{"compound": "bilayer of GaSe-type In2SSe (Se-In-In-S from the bottom) on InSe in AbbA AbbA stacking", "system": "sites lettered from the bottom, anions in capitals, strained to a common lattice", "method": "rev-vdW-DF2", "remark": "not checked against measurements; sensitive to the choice of valence shells", "ΔE vs. AbbA BccB stacking [meV per unit cell]": 85.43, "vertical distance between the nearest atomic planes of adjacent layers [angstrom]": 3.759}